Within RPBE//rev-vdW-DF2, the surface dissociation step SiH$_3$F* + * → SiH$_2$F* + H* on Ni/Si-terminated NiSi(111) (remark: no saddle was found on the path) is found to have an apparent activation energy along the proposed path, relative to the reactant in the gas phase of 0.34 eV.
Within DD-PBE0 on HSE06 geometries, Tc on Si's site in α-quartz SiO2 [P3221] (charge +2, spin 1/2, about C2 symmetry) is found to have a total oxygen spin population of 0.30 electrons, a total silicon spin population of 0.01 electrons and a total technetium spin population of 0.69 electrons.
the aqueous oxidation of the Si-Si bond of Si(OH)3-SiH3 (a cluster model of silicon) by peracetic acid with HF (stepwise oxidation by 1 molar preassociated etchant with 3 added explicit waters) was studied in ωB97M-V/C-PCM//B3LYP-D4 (remark: this method missed its lab check), where its free energy of activation ΔG$_{act}$ (25 °C, max. rise from reactants or any prior minimum) equals 86.5 kJ/mol and its log10 of the Eyring rate constant per bond (s⁻¹) at 25 °C and 1 M preassociated etchant equals -2.4.
Within HSE06 on r2SCAN geometries, an O atom (bonded to 2 In and 1 Ga; 2.62 Å from the defect) at interstitial H (charge -1; as H on metal; nearest metals In at 1.8 Å, In at 2.0 Å, In at 2.4 Å, In at 3.2 Å and In at 3.6 Å) in amorphous In-Ga-Zn oxide (In:Ga:Zn = 4:1:1) (remark: such values missed their lab check; a learned potential made the glass; the structure isn't a minimum in HSE06; usually not the lowest form at this charge; includes a lasting rearrangement of the glass) is found to have a C_Q (e²qQ/h) of ¹⁷O of 5.24 MHz.
Within a collision-limit estimate on PBE0-D3(BJ), the gas-phase reaction BMe2(hmds) → BMe2 + hmds (hmds: bis(trimethylsilyl)amido) (remark: not checked against measurements) is found to have a log10 k$_∞$ (s⁻¹), upper bound, 200 °C of -34.9, a log10 k$_∞$ (s⁻¹), upper bound, 300 °C of -25.0 and a log10 k$_∞$ (s⁻¹), upper bound, 400 °C of -18.1.
The 14 non-hydroxyl O atoms (those within 4 Å of the defect) at an O vacancy holding two H (charge +2; as one H on metal and a hydroxyl; the missing O was bonded to 2 In, 1 Ga and 1 Zn; nearest metals Zn at 2.0 Å, Ga at 2.1 Å, In at 2.6 Å, In at 2.7 Å and Ga at 3.3 Å) in amorphous InGaZnO4 of low density (4.75 g/cm³) was studied in r2SCAN (remark: not checked against measurements; a learned potential made the glass; without the cell's charged background, about 0.2 eV higher per unit of positive charge), where its mean O 1s binding energy shift in the initial-state approximation, relative to the same atoms without the defect equals 0.31 eV.
Within LAK on r2SCAN geometries, an In atom (with a share of the trapped electrons; neighbours O at 2.08, 2.19, 2.20 and 2.34 Å; nearest metal In at 2.81 Å; 2.25 Å from the defect) at an O vacancy (charge 0; the missing O was bonded to 4 In; nearest metals In at 2.2 Å, In at 2.2 Å, In at 2.4 Å, In at 2.4 Å and In at 3.1 Å) in amorphous phase of In-Ga-Zn-O with 4:2:3 cation stoichiometry (remark: such values missed their lab check, which had only other elements; a learned potential made the glass) is found to have a ¹¹⁵In quadrupolar coupling constant C_Q of -309 MHz and an EFG asymmetry parameter η of 0.84.
The reaction Si-C + H2O → Si-OH + H-C of one molecule with one Si-C bond in a-SiBCN (8 at.% H, Si$_{28}$B$_{24}$N$_{54}$C$_8$H$_{10}$ supercell) (at one 1.97 Å bond picked for a low product, with the attacked Si bonded to 3 N and 1 C, and the leaving C to 4 Si at angles of 94°, 115° and 116° to the bond) was studied in PBE0-D3(BJ) on r2SCAN+rVV10 geometries (remark: the same calculation in r2SCAN+rVV10 missed its lab check on reaction energies; the glass is a bond-switching model; other bonds change too; this glass's gap and easiest reactions may be those of defects; the molecule splits at another bond first), where its E(product) − E(empty glass) − E(free molecule) equals -1.45 eV.
A lithium dopant on a silicon site in 4H-silicon carbide (4H phase, k-type Si position, uncharged, 3 unpaired e⁻, defect conc. 1E20/cm3, directional avg.) was studied in PBEsol (partly with r2SCAN force constants) + T-matrix and Boltzmann transport (remark: the same calculation in r2SCAN missed its lab check; leaves out scattering by the defect's spin or reorientation; the change in the bonds probably reaches beyond the atoms calculated; from a small supercell, whose images affect the defect strongly), where its relative reduction in κ$_{ph}$ (300 K) equals 58 % and its 1/κ$_{defective}$ − 1/κ$_{pristine}$ at room temperature equals 3.3 m K/kW.
A Ga atom (bonded to 4 O; 2.46 Å from the defect) at an O vacancy holding two H (charge +2; as one H on metal and a hydroxyl; the missing O was bonded to 3 In and 1 Zn; nearest metals Zn at 1.9 Å, In at 2.0 Å, In at 2.3 Å, In at 2.9 Å and Zn at 3.7 Å) in amorphous In-Ga-Zn oxide (In:Ga:Zn = 1:1:2) was studied in HSE06 on r2SCAN geometries (remark: such values missed their lab check; a learned potential made the glass; the sign means little, as η is near 1), where its ⁷¹Ga quadrupole coupling C_Q (eQV_zz/h) equals -15.9 MHz.
Within scalar-relativistic r2SCAN, an isolated neutral Fe–Zr atom pair (best candidate found for the electronic ground state) is found to have an energy of the highest occupied orbital at an internuclear distance of 0.25 Å of -4.98 eV, an energy of the highest occupied orbital at an internuclear distance of 0.3 Å of -5.55 eV, an energy of the highest occupied orbital at an internuclear distance of 0.35 Å of -5.54 eV, an energy of the highest occupied orbital at an internuclear distance of 0.4 Å of -5.41 eV, an energy of the highest occupied orbital at an internuclear distance of 0.45 Å of -3.65 eV and an energy of the highest occupied orbital at an internuclear distance of 0.5 Å of -3.92 eV.
Within a collision-limit estimate on ωB97M(2)//PBE0-D3(BJ), the gas-phase reaction SrI2 → SrI + I (remark: not checked against measurements) is found to have a log10 k$_∞$ (s⁻¹), upper bound, 200 °C of -22.0, a log10 k$_∞$ (s⁻¹), upper bound, 300 °C of -15.4 and a log10 k$_∞$ (s⁻¹), upper bound, 400 °C of -10.7.